DFT results

Crystal & Case & Theory & Remark & Electron affinity [eV] \\
\hline
Sn$_{2}$S$_{3}$Se & sheet, both in-plane lattice constants changed by +2% & DFT-PBEsol & doubtful & 5.28 \\